Simulation summary

DFT-LDA gives PbCd6HgSe8 (space group Pm) (+1.5% biaxial strain in the (001) plane) a calculated band gap E<sub>g</sub> of 0.21 eV.

GW (G₀W₀@PBE) gives TiO<sub>2</sub> (space group P4<sub>2</sub>/nmc, #137) (in the unit cell of HfO<sub>2</sub>) a calculated band gap E<sub>g</sub> of 2.90 eV. In the lab, unstrained TiO2 (anatase, I41/amd) shows a band gap of 3.2 eV (bulk).

vdW-DF-C09 gives Mg<sub>3</sub>Zn<sub>2</sub>CdO<sub>6</sub> (space group Pm, #6) (uniaxial [010] strain of -1.6%) a calculated band gap E<sub>g</sub> of 1.20 eV.

rev-vdW-DF2 gives ordered AlP<sub>0.75</sub>Sb<sub>0.25</sub> (space group R3m, #160) a calculated band gap E<sub>g</sub> of 0.17 eV.